formula & symmetry & case & method & remark & result \\
\hline
monoclinic HfO2 & P21/c & Ba on Hf's site next to F on O's site, on the O site with 3 Hf neighbours at a mean 2.08 Å, net spin 1 μB at charge -2 and 0 μB at charge -3 & DD-r2SCAN & it has rearranged away from the named sites; one charge is never the lowest (negative U); such barriers missed their lab check, and real ones can be far lower & classical capture barrier from the configuration-coordinate curves (electron capture at charge -2) 0.04 eV; Marcus capture barrier (electron capture at charge -2) 0.04 eV \\
β-Si$_{3}$N$_{4}$ & - & Mg$_{\mathrm{Si}}$-Hf$_{\mathrm{Si}}$ complex, net spin 1 μB at charge -1 and 0 μB at charge -2 & HISS & from an extrapolated curve; such barriers missed their lab check, and real ones can be far lower & classical capture barrier from the configuration-coordinate curves (hole capture at charge -2) 0.45 eV \\
beta-Ga$_{2}$O$_{3}$ & - & V$_{\mathrm{O}}$-Ca$_{\mathrm{Ga}}$ complex, on the O site with 3 Ga neighbours at a mean 1.91 Å and the Ga site with 6 O neighbours at a mean 2.00 Å, net spin 1 μB at charge +2 and 0 μB at charge +1, in a metastable form at charge +2 & HSE06 & such barriers missed their lab check, and real ones can be far lower & classical capture barrier from the configuration-coordinate curves (electron capture at charge +2) 1.26 eV \\
m-ZrO$_{2}$ & - & C$_{\mathrm{i}}$ center, net spin 1 μB at charge +3 and 0 μB at charge +2, in a metastable form at charge +3 & HISS & one charge is never the lowest (negative U); the host also self-traps holes; such barriers missed their lab check, and real ones can be far lower & classical capture barrier from the configuration-coordinate curves (hole capture at charge +2) 0.00 eV; Marcus capture barrier (hole capture at charge +2) 0.00 eV \\
wurtzite AlN & P63mc & Li on Al's site, net spin 1 μB at charge -1 and 0 μB at charge -2 & DD-r2SCAN & from an extrapolated curve; such barriers missed their lab check, and real ones can be far lower & classical capture barrier from the configuration-coordinate curves (hole capture at charge -2) 0.88 eV \\
anatase TiO$_{2}$ & I4$_{1}$/amd, no. 141 & Sn$_{\mathrm{Ti}}$ center, net spin 1 μB at charge +1 and 0 μB at charge 0 & HSE06 & the host also self-traps holes; from an extrapolated curve; such barriers missed their lab check, and real ones can be far lower & classical capture barrier from the configuration-coordinate curves (hole capture at charge 0) 0.06 eV; Marcus capture barrier (hole capture at charge 0) 0.07 eV \\
α-Al2O3 & R-3c & F on O's site, net spin 0 μB at charge +1 and 1 μB at charge 0 & r2SCAN & one charge is never the lowest (negative U); one charge would lose its carrier to a band; from an extrapolated curve; such barriers missed their lab check, and real ones can be far lower & classical capture barrier from the configuration-coordinate curves (electron capture at charge +1) 0.61 eV; Marcus capture barrier (electron capture at charge +1) 0.63 eV \\
c-Si & - & Li$_{\mathrm{i}}$-Pt$_{\mathrm{Si}}$ complex, net spin 1 μB at charge 0 and 2 μB at charge -1 & HISS & the spin is unsure; such barriers missed their lab check, and real ones can be far lower & classical capture barrier from the configuration-coordinate curves (electron capture at charge 0) 0.13 eV; Marcus capture barrier (electron capture at charge 0) 0.12 eV; Marcus capture barrier (hole capture at charge -1) 1.82 eV \\